Simulation summary

Task: estimate the HSE06 ΔSCF on r2SCAN+rVV10 geometries result for a C atom (bonded to 2 H, C and Al; one of 2 alike) of intact adsorbed AlEt3 on non-crystalline Al2O3 carrying 7.2 fluorine atoms per nm² of surface (at a coverage of 0.90/nm²) (remark: not checked against measurements; one small patch, and a learned potential made the glass; the surface is metastable, as it has a lower form; partly dissociated, with a bond stretched by over 18%; a bond of the surface opens).
Answer: XPS chemical shift of C 1s with respect to C bound to 2 H, C and Al in gaseous triethylaluminium 0.31 eV

Task: estimate the r2SCAN ΔSCF on r2SCAN+rVV10 geometries result for a C atom (bonded to 3 H and C; C-C 1.51 Å) of intact adsorbed AlMe2(OiPr) on non-crystalline SiO2 carrying 4.1 Si-CH3 terminations per nm² of surface (at a coverage of 0.69/nm²) (remark: not checked against measurements; one small patch, and a learned potential made the glass).
Answer: shift in carbon 1s binding energy from that of carbon bonded to 3 H and one C in gaseous dimethylaluminium isopropoxide -0.12 eV, initial-state part of the C 1s shift (relative to C bonded to 3 H and C in gaseous AlMe2(OiPr)) 0.77 eV and final-state (screening) part of the C 1s shift (relative to C bonded to 3 H and C in gaseous AlMe2(OiPr)) -0.89 eV

Q: What does RPBE ΔSCF on r2SCAN+rVV10 geometries give for a C atom (bonded to 3 H and C) of intact adsorbed EtOH on clean Si-Co-Si trilayer-terminated CoSi2(111) (at a coverage of 0.91/nm²) (remark: not checked against measurements; the hole is probably overscreened in this small cell)?
A: The core-level C 1s binding-energy shift (relative to C bonded to 3 H and C in gaseous EtOH, after adding the adsorbate-free surface's work function) is -0.03 eV.

Task: estimate the RPBE ΔSCF on r2SCAN+rVV10 geometries result for a C atom (in CF; bonded to F, and to 4 Mo of the surface) of reacted CF2 (split into CF (on Mo) and F (on Mo)) on pristine molybdenum (110) substrate (at a coverage of 0.89/nm²) (remark: not checked against measurements; other products may be lower).
Answer: work-function-corrected C 1s binding energy shift vs. C with 2 bonded F neighbours in CF2 vapour (Φ of the adsorbate-free surface added) -9.01 eV

Task: estimate the PBEsol ΔSCF on r2SCAN+rVV10 geometries result for a C atom (bonded to N and 2 C; one of 2 alike) of intact adsorbed benzotriazole on amorphous HfO2 bearing 6.7 OH groups per square nanometer (at a coverage of 0.84/nm²) (remark: not checked against measurements; one small patch, and a learned potential made the glass).
Answer: core-level C 1s binding-energy shift (relative to C bonded to N and 2 C in gaseous benzotriazole, 1.38, 1.40 and 1.41 Å from its heavy neighbours) -0.63 eV

Q: What does r2SCAN ΔSCF on r2SCAN+rVV10 geometries give for a C atom (bonded to H and 2 C, and to Ir of the surface; C-C 1.49 to 1.52 Å, C-surface Ir 2.19 Å) of intact adsorbed RuCp2 on pristine iridium (111) substrate (at a coverage of 0.98/nm²) (remark: not checked against measurements; partly dissociated, with a bond stretched by over 18%; at best metastable, as a reacted form is lower)?
A: The work-function-corrected C 1s BE shift (adsorbate-free surface Φ added) relative to C bonded to H, 2 C and Ru in gas-phase Ru(C5H5)2 is -0.51 eV, the initial-state part of the C 1s shift (relative to C bonded to H, 2 C and Ru in gaseous RuCp2, after adding the adsorbate-free surface's work function) is 2.22 eV and the final-state (screening) part of the C 1s shift (relative to C bonded to H, 2 C and Ru in gaseous RuCp2, after adding the adsorbate-free surface's work function) is -2.73 eV.

Task: estimate the HSE06 ΔSCF result for a C atom (bonded to 3 Si at 1.88 Å; 0.0 Å from the defect's centre; 0.4 Å into the amorphous SiO2 from the interface at the Si face (0001) of 4H-SiC) at a C dangling bond (backed by three Si, a C adatom on the hollow site) (charge -1; 0.4 Å into the amorphous SiO2 from the interface at the Si face (0001) of 4H-SiC) in a stack of model 3 of a 4H-SiC slab with SiO2-covered polar surfaces (remark: atoms' shifts narrowly missed their lab check; one small model of the interface; includes this model's interface dipole).
Answer: EB(C 1s) − ⟨EB⟩(C 1s inside defect-free 4H-SiC) -2.01 eV

Task: estimate the r2SCAN ΔSCF on r2SCAN+rVV10 geometries result for a C atom (in C4H10AlO; bonded to H, O and 2 C) of the adsorbed product of the step Si-H* + AlMe2(OiPr) → Si-AlMe(OiPr)* + CH4 on Si(100)-(2×1) with the dangling bond of every dimer atom saturated by one H (at a coverage of 0.85/nm²) (remark: not checked against measurements; the product may have lower forms).
Answer: C 1s XPS chemical shift vs. C bonded to H, O and 2 C in gaseous dimethylaluminium isopropoxide -1.03 eV, initial-state part of the C 1s shift (relative to C bonded to H, O and 2 C in gaseous AlMe2(OiPr)) 0.30 eV and final-state (screening) part of the C 1s shift (relative to C bonded to H, O and 2 C in gaseous AlMe2(OiPr)) -1.33 eV

Q: What does PBEsol ΔSCF on r2SCAN+rVV10 geometries give for a C atom (in C4H11OSi; bonded to 3 H and Si) of reacted SiMe3(OEt) (split into C4H11OSi (on Ru) and CH3 (on Ru)) on pristine ruthenium (0001) substrate (at a coverage of 0.99/nm²) (remark: not checked against measurements; other products may be lower)?
A: The core-level C 1s binding-energy shift (relative to C bonded to 3 H and Si in gaseous SiMe3(OEt), after adding the adsorbate-free surface's work function) is -1.26 eV.

Q: What does RPBE ΔSCF on r2SCAN+rVV10 geometries give for a C atom (bonded to 3 H and Ga; one of 3 alike) of intact adsorbed GaMe3 on TiN(111) with a mixed O/OH termination (O:OH = 2:1) filling all sites of the next N layer (at a coverage of 1.08/nm²) (remark: not checked against measurements; an idealized termination; the hole is probably overscreened in this small cell)?
A: The C 1s core-level shift relative to C bonded to 3 H and Ga in gas-phase GaMe3, with the work function of the adsorbate-free surface added is -2.09 eV.

Task: estimate the PBEsol ΔSCF on r2SCAN+rVV10 geometries result for a C atom (bonded to 3 H and N; one of 8 alike) of intact adsorbed Ti(NMe2)4 on amorphous Si3N4 with 4.3 NH2 and 4.3 NH per nm² (coverage 0.86 per nm²) (remark: not checked against measurements; one small patch, and a learned potential made the glass; the surface is metastable, as it has a lower form; partly dissociated, with a bond stretched by over 18%; a bond of the surface opens).
Answer: ΔEB(C 1s) relative to C bound to 3 H and N in TDMAT vapor -0.92 eV

Task: estimate the RPBE ΔSCF on r2SCAN+rVV10 geometries result for a C atom (in C2H6N; bonded to 3 H and N; one of 2 alike) of reacted Ta(NMe2)5 (split into C8H24N4Ta (on Si and Ti) and C2H6N (on Ti)) on bare C54-TiSi2(001) (coverage 0.64 per nm²) (remark: not checked against measurements; the thin slab distorts; the surface is metastable, as it has a lower form; other products may be lower).
Answer: C 1s core-level shift with respect to C bound to 3 H and N in gaseous PDMAT after adding the adsorbate-free surface's work function -1.37 eV

Task: estimate the HSE06 ΔSCF on r2SCAN+rVV10 geometries result for a C atom (in C2H7AlN; bonded to 3 H and C) of the adsorbed product of the step N-AlEt2* + NH3 → N-AlEt(NH2)* + C2H6 (earlier: AlEt3 monomer binds at N-H and loses Et as C2H6) on AlN(10-10) slab with each top Al terminated by a single NH2 and each top N by a single H (at a coverage of 1.08/nm²) (remark: not checked against measurements; the product may have lower forms).
Answer: shift in carbon 1s binding energy from that of carbon bonded to 3 H and one C in the gas-phase AlEt3 monomer -1.17 eV